{"compound": "InHfPSe6", "space_group": "P21/m, #11", "system": "non-spin-polarized", "method": "r2SCAN+rVV10", "volume [Å³ per atom]": 26.9}